DFT results

| Crystal | Symmetry | System | Theory | Result | measured |
|---|---|---|---|---|---|
| GeSiO₄ | I4₁md | - | G0W0+BSE | RI at 589 nm (incl. excitons) 1.856 | - |
| CO₂ phase III | - | (010) plane strained biaxially by +0.75% | HSE06+D3 | first-shell C bond distance (max.) 1.162 Å; out-of-plane strain normal to (010) -0.533 % | - |
| CsRbNiC2 | P-6m2 | - | HSE06 hybrid DFT | ρ_calc 3.846 g/cm³; average nearest-neighbor distance ⟨dNN⟩ 2.160 Å; cell length a 5.512 Å; c lattice constant 4.940 Å; average Ni-site bond length (2 nearest neighbors) 1.836 Å | - |
| NbS₂ | Pa-3 | - | optPBE-vdW | ΔEf -0.81 eV atom⁻¹ | NbS2 (phase not stated): formation enthalpy -356 kJ/mol, or -1.23 eV/atom (298.15 K) |